Simulation summary

BaCaMg4Sb4 in Cmmm was studied in r2SCAN, where its calculated bandgap energy equals 0.62 eV.